compound; space group; functional; heat of formation [eV per atom]
Mg2HgZn3Te6; P3m1; SevenNet-l3i5 (machine-learned potential); -0.55